DFT results

We ran hybrid DFT (HSE06) on the Be_Al–V_Al center in wurtzite aluminum nitride (P6_3mc) (most favourable atomic arrangement for each defect charge) (remark: the spin is unsure; its two charges lie on unlike sites or axes; not checked against measurements) and found that its CTL (0/-1) referenced to the valence band edge, cell volume changed hydrostatically by -1.5% is 1.464 eV, its CTL (0/-1) referenced to the valence band edge, cell volume changed hydrostatically by +1.5% is 1.544 eV, its ε(0/-1) − E_VBM at -2% biaxial (001) strain is 1.699 eV, its ε(0/-1) − E_VBM at +2% biaxial (001) strain is 1.304 eV, its defect level E(0/-1) − E_v in the most stable orientation, uniaxially stressed along [100] to -1% strain is 1.534 eV and its defect level E(0/-1) − E_v in the most stable orientation, uniaxially stressed along [100] to +1% strain is 1.450 eV.

We ran hybrid DFT (HSE06) on the Ta_Hf–H_i center in monoclinic hafnium oxide (most favourable atomic arrangement for each defect charge) (remark: the supercell may bias an open shell's anisotropy; not checked against measurements) and found that its CTL (0/-1) referenced to the valence band edge, cell volume changed hydrostatically by -1.5% is 5.049 eV, its CTL (0/-1) referenced to the valence band edge, cell volume changed hydrostatically by +1.5% is 4.935 eV, its ε(0/-1) − E_VBM at -2% biaxial (001) strain is 5.154 eV, its ε(0/-1) − E_VBM at +2% biaxial (001) strain is 4.843 eV, its CTL (0/-1) referenced to the valence band edge at -1% strain, uniaxial loading along [100] is 5.045 eV and its CTL (0/-1) referenced to the valence band edge at +1% strain, uniaxial loading along [100] is 4.916 eV.

When the point defect Cd_Ge in rutile germanium dioxide (most favourable atomic arrangement for each defect charge) is calculated with hybrid DFT (HSE06) (remark: the supercell may bias an open shell's anisotropy; not checked against measurements), the CTL (0/-1) referenced to the valence band edge, cell volume changed hydrostatically by -1.5% is 0.808 eV, the CTL (0/-1) referenced to the valence band edge, cell volume changed hydrostatically by +1.5% is 0.639 eV, the ε(0/-1) − E_VBM at -2% biaxial (001) strain is 0.995 eV, the ε(0/-1) − E_VBM at +2% biaxial (001) strain is 0.491 eV, the CTL (0/-1) referenced to the valence band edge at -1% strain, uniaxial loading along [100] is 0.763 eV and the CTL (0/-1) referenced to the valence band edge at +1% strain, uniaxial loading along [100] is 0.693 eV.